formula  system  functional  remark  E_TS − E(separated reactants) [eV]  E_a from the adsorbed state [eV]  change in transition-state energy due to the inhibitor (inhibited − uninhibited, most favorable site on each) [eV]
methylated amorphous SiO2 with 2.8 Si-CH3/nm² and 1.4 OH/nm² (model of SiOCH)  reaction Ru(chd)(CO)3 → Ru(chd)(CO)2* + CO (Ru(chd)(CO)3 = tricarbonyl(1,3-cyclohexadiene)ruthenium) at a full inhibitor layer of (dimethylamino)trimethylsilane (bound by SiMe3(NMe2) + H* → SiC3H9* + C2H7N; 0.7 per nm²), 1.45 nm² of surface per supercell  optB88-vdW//r²SCAN+rVV10  not checked against measurements; one patch of a glass that a learned potential made; the slab may have a lower form  0.81  1.64  0.14